interstitial O in amorphous In-Ga-Zn oxide (In:Ga:Zn = 1:1:2), at a site where it rests at charge 0 as a peroxide ion, with O bonded to Zn at 1.96 Å, In at 2.16 Å, and O bonded to Zn at 2.00 Å, Zn at 2.25 Å, Fermi level at the conduction band minimum, against ½O2; DD-PBE0 (remark: a learned potential made the glass; not checked against measurements, and a related check on crystals missed; one site in one model); ΔEf (charge 0) 0.89 eV; ΔEf (charge -2) -1.64 eV
Al(CH3CH(CH2)CH3)2Cp adsorbed on Al-terminated γ-TiAl(110); r2SCAN+rVV10//rev-vdW-DF2 (remark: the same calculation in rev-vdW-DF2 missed its lab check; some starts fell apart, so it may be short-lived; the slab's lower magnetic state isn't used); formation energy E_f with respect to Al(CH3CH(CH2)CH3)2Cp(g) -0.96 eV; ΔEf (vs. Al(s), CH4(g), H2(g)) 11.31 eV
F_O in amorphous In-Ga oxide (In:Ga = 2:1), replacing O that was bonded to In at 2.08, 2.14, 2.15 and 2.40 Å, Fermi energy at the conduction band edge, with respect to ½F2 and ½O2; DFT (r2SCAN) (remark: a learned potential made the glass; not checked against measurements; one site in one model; in a larger cell the conduction band may take its electrons); ΔEf (charge -1) 1.66 eV
PF/Rh(111) adsorption system; optB88-vdW//rev-vdW-DF2 (remark: the same calculation in rev-vdW-DF2 missed its lab check); ΔEf (vs. HF(g), PH3(g), H2(g)) -2.59 eV
one F atom replacing one O atom in a-InGaZnO4 at a reduced density of 5.53 g/cm³, O position, pre-defect bond distances (Å): 1.90 (Ga), 2.02 (Zn), 2.11 (In), 2.12 (Zn), EC − EF = 0, ref. ½F2 and ½O2; HSE06 (relaxed in HSE06) (remark: a learned potential made the glass; not checked against measurements; one site in one model; the ion has left its site, so it's more like an interstitial near a neutral vacancy; includes a lasting rearrangement of the glass); ΔEf (charge -1) -0.11 eV
V_O near the Al2O3/Al0.25Ga0.75N(0001) interface, interface 2 between Al0.25Ga0.75N (N face, (000-1)) and amorphous Al2O3, 4.7 Å into the Al2O3, 3 Al nearest neighbours, EF at VBM (Al0.25Ga0.75N), with respect to O2 molecules; hybrid DFT (HSE06) (remark: one site in one model; not checked against measurements); ΔEf, charge state +1 3.28 eV; ΔEf, charge state 0 6.33 eV
CH3CC adsorbed on Mo(111); r2SCAN+rVV10//rev-vdW-DF2 (remark: the same calculation in rev-vdW-DF2 missed its lab check); ΔEf [CH4(g)/H2(g) reference] 2.08 eV
nitrogen-on-oxygen substitutional defect in amorphous indium-gallium-zinc oxide (In:Ga:Zn molar ratio of 1:4:1), for EF at the conduction band minimum and ½N2 and ½O2 reservoirs, at the oxygen site formerly bound to gallium at 1.82 and 1.83 Å and zinc at 2.02 Å; hybrid DFT (HSE06) (remark: a learned potential made the glass; not checked against measurements, and a related check on crystals missed; a single hole may be bound too weakly; one site in one model); ΔEf (charge 0) 4.33 eV
+2 charge state of the peroxide created when holes self-trap in amorphous 3:1:1 In-Ga-Zn oxide, on atoms within a few Å of an O site at the top of the valence band, originally bonded to Zn at 1.87 Å, Ga at 1.92 Å, In at 2.03 Å, Fermi level at the conduction band minimum, against the perfect film; HISS (remark: a learned potential made the glass; not checked against measurements, and a related check on crystals missed; one site in one model); ΔEf (charge +2) 3.03 eV
CF3C(O)CHC(CF)O adsorbed on Ru(0001); RPBE//rev-vdW-DF2 (remark: the same calculation in rev-vdW-DF2 missed its lab check); formation energy relative to H2O(g), CH4(g), HF(g) and H2(g) 10.70 eV
CTa (Fm-3m), neutral C vacancy (VC); PBEsol on r2SCAN geometries (remark: not checked against measurements); formation energy referenced to diamond 0.43 eV
Ti(C2H5)Br3 on Al-terminated Al3Ti(110); rev-vdW-DF2 (remark: this method missed its lab check); ΔE_form (ref. Ti(s), HBr(g), CH4(g), H2(g)) -4.52 eV